Simulation summary

DFT (PBEsol) predicts that Cr3GeB4 in Pmmm has a theoretical density of 6.61 g/cm^3, a ΔE vs. competing phases of 145 meV per atom and a N(EF) of 0.53 per eV per atom. r2SCAN meta-GGA predicts that TiMgB4 in Pmmm has a theoretical density of 3.57 g/cm^3, a ΔE vs. competing phases of 60 meV per atom, a cohesive energy Ec of 5.78 eV atom⁻¹ and a N(EF) of 0.29 per eV per atom.